According to optB86b-vdW, BaAuAgSnGe in No. 5 has a cell volume per atom of 25 Å³/atom.
According to r2SCAN, Zr<sub>4</sub>AgGa in No. 97 (uniaxially strained by -2.4% along [100]) has a calculated energy band gap of 0.0 eV.
According to HSE06, Mn<sub>2</sub>Al<sub>2</sub>Ge in No. 164 has a total magnetic moment per atom of 1.5 Bohr magnetons per atom.
According to GAM, Cu<sub>2</sub>InGaSe<sub>4</sub> in No. 82 (uniaxially strained by +2% along [110]) (remark: without LO-TO splitting) has a highest optical phonon frequency at Γ of 203 cm^-1.
According to PBEsol, HfZrO<sub>4</sub> in No. 65 ((100) plane strained biaxially by +0.5%) (remark: without LO-TO splitting) has a highest optical phonon frequency at Γ of 772 cm^-1.
According to PBEsol, WV<sub>3</sub>Si<sub>3</sub>Ge in No. 6 has a cell volume per atom of 14 Å³/atom.
According to PET-OMAD-S (machine-learned potential), AgZr<sub>2</sub>Al in No. 123 has a heat of formation of -0.3 eV/atom.
At the HSE06 level, NbTi<sub>2</sub>SiC<sub>4</sub> in No. 156 shows a minimum optical phonon frequency ω<sub>min</sub> at the Γ point (imaginary modes negative) of 98.20 cm^-1.
At the rVV10 level, MoPbO<sub>2</sub> in No. 12 shows a heat of formation of -1.3 eV/atom.
According to r2SCAN, FeCoPd<sub>2</sub>P<sub>2</sub> in No. 115 has a unit-cell parameter a of 3.608 angstrom, a cell length c of 5.766 angstrom, a mass density of 8.618 g cm⁻³, an avg. NN distance r<sub>NN</sub> of 2.225 angstrom and an average bond length from Co to its 4 closest atoms of 2.185 angstrom.
At the SCAN+rVV10 level, Cu<sub>2</sub>Ni<sub>2</sub>AgAuIn<sub>4</sub> in No. 8 shows a calculated energy band gap of 0.0 eV.
At the PBEsol level, Ru<sub>5</sub>Cu<sub>3</sub> in No. 38 shows an incompressibility of 261 GPa.
According to PBEsol, LiAlI<sub>4</sub> in No. 82 has a hole effective mass (harmonic mean over directions) of 1.255 m_e, a Voigt–Reuss–Hill shear modulus of 3.33 GPa, a VRH Young's modulus of 8.43 GPa, a c<sub>11</sub> of 8.89 GPa and a c<sub>12</sub> of 2.25 GPa.
According to HISS, MoSi2-type AlAu<sub>2</sub> (remark: without LO-TO splitting) has a highest optical phonon frequency at Γ of 198 cm^-1.
According to WC, HfZrSn in I4mm has an electronic density of states near the Fermi level (within about 0.2 eV) of 0.565 states/eV per atom and an average electron speed at the Fermi level of 2.993 10⁵ m/s.
At the optB86b-vdW level, cubic CdSe in No. 216 (uniaxially strained by -1.5% along [110]) (remark: without LO-TO splitting) shows a highest optical phonon frequency at Γ of 166 cm^-1. Experimentally, unstrained CdSe (zincblende, F-43m) has a zone-centre TO phonon of 169 cm⁻¹ (300 K).